Computed values

In1 Te3 Y1 Zn1 (P2_1/m, #11)
functional: r²SCAN+rVV10
mean Bader charge (Y): 1.83 e
mean Bader charge (Zn): 0.54 e
mean Bader charge (In): 0.59 e
mean Bader charge (Te): -0.99 e

Bi1 Cs1 Pb1 Te3 (P2_1/m, #11)
functional: r²SCAN+rVV10
calculated least direct gap: 0.97 eV
calculated band gap with spin-orbit coupling: 0.38 eV

MgMn2O8 (P-3m1)
functional: r²SCAN with spin–orbit coupling
valence spin splitting: 0.00 meV
valence spin splitting coefficient α: 0.00 eV Å
conduction spin splitting: 0.00 meV
conduction spin splitting coefficient α: 0.00 eV Å

D022 NbPd3 (I4/mmm, #139)
functional: DFT (r2SCAN)
electrons per atom (filled shells, Nb 4d): 4.0
band centre from the Fermi level (filled shells, Nb 4d): -3.07 eV
electrons per atom (filled shells, Pd 4d): 9.2
band centre from the Fermi level (filled shells, Pd 4d): -3.52 eV

As2 Ca1 (Pnma, #62)
functional: DFT (r2SCAN)
reflectance (450 nm): 42 %
reflectance (550 nm): 38 %
reflectance (633 nm): 38 %
reflectance (650 nm): 38 %

C16H8Ag2F6N2O4 (C2/c, #15)
functional: r²SCAN+rVV10
mean Bader basin volume (Ag): 20.2 Å³
mean Bader basin volume (C): 8.6 Å³
mean Bader basin volume (O): 15.3 Å³
mean Bader basin volume (N): 12.4 Å³
mean Bader basin volume (H): 5.6 Å³
mean Bader basin volume (F): 14.7 Å³

Ag4 Co1 F7 (P-1, #2)
functional: r²SCAN+U
largest spin moment within a sphere: 3.05 μB

Ca1 Cu2 Zn4 (I4/mmm, #139)
functional: DFT (r2SCAN)
permittivity at 633 nm (ε1): -3.2
permittivity at 633 nm (ε2): 11